Simulation summary

| compound | symmetry | system | theory | remark | result |
|---|---|---|---|---|---|
| 2H-AlN | - | Ge–N defect pair (Ge_Al–N_i), q = -2 | r2SCAN | such values missed their lab check | initial-state N 1s binding-energy shift from the perfect crystal (one atom 0.9 Å from the defect's centre) -2.09 eV; initial-state N 1s binding-energy shift from the perfect crystal (mean over 2 atoms 2.1 Å from the defect's centre) -0.69 eV; initial-state N 1s binding-energy shift from the perfect crystal (one atom 2.6 Å from the defect's centre) -3.16 eV; initial-state N 1s binding-energy shift from the perfect crystal (one atom 2.7 Å from the defect's centre) 0.40 eV; initial-state N 1s binding-energy shift from the perfect crystal (mean over 2 atoms 3.1 Å from the defect's centre, the lower in value of 2 sorts there) -1.57 eV; initial-state N 1s binding-energy shift from the perfect crystal (one atom 3.1 Å from the defect's centre, the higher in value of 2 sorts there) -1.09 eV |
| wurtzite GaN | P63mc | interstitial W, charge +4 | r2SCAN | such values missed their lab check | initial-state N 1s binding-energy shift from the perfect crystal (one atom 1.8 Å from the defect's centre) 2.95 eV; initial-state N 1s binding-energy shift from the perfect crystal (mean over 2 atoms 2.2 Å from the defect's centre, the lower in value of 2 sorts there) 2.31 eV; initial-state N 1s binding-energy shift from the perfect crystal (mean over 2 atoms 2.2 Å from the defect's centre, the higher in value of 2 sorts there) 2.47 eV; initial-state N 1s binding-energy shift from the perfect crystal (one atom 2.8 Å from the defect's centre) 1.85 eV; initial-state N 1s binding-energy shift from the perfect crystal (one atom 3.7 Å from the defect's centre) 1.45 eV |